First-principles data

DFT (r2SCAN) gives NbPS (Immm) (remark: metallic, and in good metals electrons carry most of the heat) a Wiedemann–Franz estimate of κe at T = 300 K of 7.8 W/mK, a B/G ratio of 1.78, a longitudinal elastic wave velocity (vl) of 7.05 km/s, a vt of 3.99 km/s, an average acoustic velocity of 4.44 km/s, a θD of 521 K and a minimum lattice thermal conductivity κ_min of 1.3 W/mK.

DFT (r2SCAN) predicts that spinel Zr2CuS4 (remark: metallic, and in good metals electrons carry most of the heat) has a Wiedemann–Franz estimate of κe at T = 300 K of 12 W/mK, a B/G ratio of 2.86, a longitudinal elastic wave velocity (vl) of 5.60 km/s, a vt of 2.74 km/s, an average acoustic velocity of 3.08 km/s, a θD of 337 K and a minimum lattice thermal conductivity κ_min of 0.83 W/mK.

DFT (r2SCAN) predicts that hexagonal SnZnSr (P63/mmc) (remark: metallic, and in good metals electrons carry most of the heat) has an electronic thermal conductivity at 300 K from the Wiedemann–Franz law (PBEsol+SOC) of 10 W/mK, a B/G ratio of 1.27, a longitudinal elastic wave velocity (vl) of 4.09 km/s, a vt of 2.53 km/s, an average acoustic velocity of 2.79 km/s, a θD of 273 K and a minimum lattice thermal conductivity κ_min of 0.55 W/mK.

DFT (r2SCAN) gives monoclinic W3Ta (P2/m) (remark: metallic, and in good metals electrons carry most of the heat) a Wiedemann–Franz estimate of κe at T = 300 K of 160 W/mK, a B/G ratio of 2.25, a longitudinal elastic wave velocity (vl) of 4.99 km/s, a vt of 2.64 km/s, an average acoustic velocity of 2.95 km/s, a θD of 346 K and a minimum lattice thermal conductivity κ_min of 0.89 W/mK.

DFT (r2SCAN) gives tetragonal AlZnNi2 (P4/mmm) (remark: metallic, and in good metals electrons carry most of the heat) a Wiedemann–Franz estimate of κe at T = 300 K of 93 W/mK, a B/G ratio of 3.10, a longitudinal elastic wave velocity (vl) of 5.75 km/s, a vt of 2.73 km/s, an average acoustic velocity of 3.07 km/s, a θD of 403 K and a minimum lattice thermal conductivity κ_min of 1.2 W/mK.

DFT (r2SCAN) gives hexagonal SnPtLa (P-62m) (remark: metallic, and in good metals electrons carry most of the heat) a Wiedemann–Franz estimate of κe at T = 300 K of 13 W/mK, a B/G ratio of 2.15, a longitudinal elastic wave velocity (vl) of 3.95 km/s, a vt of 2.12 km/s, an average acoustic velocity of 2.36 km/s, a θD of 244 K and a minimum lattice thermal conductivity κ_min of 0.55 W/mK.

DFT (r2SCAN) predicts that orthorhombic HfSc2Se4 (Cmmm) (remark: metallic, and in good metals electrons carry most of the heat) has a Wiedemann–Franz estimate of κe at T = 300 K of 12 W/mK, a B/G ratio of 1.48, a longitudinal elastic wave velocity (vl) of 4.55 km/s, a vt of 2.71 km/s, an average acoustic velocity of 3.00 km/s, a θD of 317 K and a minimum lattice thermal conductivity κ_min of 0.70 W/mK.

DFT (r2SCAN) predicts that trigonal Zn2LaBaGe2 (P-3m1) (remark: metallic, and in good metals electrons carry most of the heat) has a Wiedemann–Franz estimate of κe at T = 300 K of 6.5 W/mK, a B/G ratio of 1.38, a longitudinal elastic wave velocity (vl) of 4.39 km/s, a vt of 2.66 km/s, an average acoustic velocity of 2.94 km/s, a θD of 299 K and a minimum lattice thermal conductivity κ_min of 0.63 W/mK.